{"compound": "VZrHfSe6", "space_group": "P3m1", "method": "PBE+D3(BJ)", "formation energy [eV per atom]": -1.1}
{"compound": "SnTaS4", "system": "2D sheet", "method": "LDA", "work function [eV]": 5.8}
{"compound": "ordered Sn1.5Ge0.5C", "space_group": "P3m1", "method": "PET-MAD-S 1.6 (machine-learned potential)", "bulk modulus [GPa]": 89}
{"compound": "TiZrSn2O6", "space_group": "Pmm2", "method": "HSE06", "calculated band gap [eV]": 2.8}